Calculated properties

Sr₃Zr₂O₇ in I4/mmm | GGA-PBE (remark: doubtful) | c lattice constant: 21.10 Å
cubic barium titanium oxide in Pm3̄m, +2% uniaxial deformation along [111], cell otherwise fixed | r²SCAN | calculated minimum vertical band gap: 2.138 eV; vs experiment: unstrained BaTiO3 (Pm-3m): band gap 3.41 eV (thermal gap from high-temperature equilibrium conductivity (above 600 C), conductivity minimum vs PO2)